First-principles data

MACE-MPA-0 (machine-learned potential) run on Hf2WTi2C5 [R3m], +1.5% uniaxial strain along [1-100] finished: cell volume per atom = 11.3 A^3/atom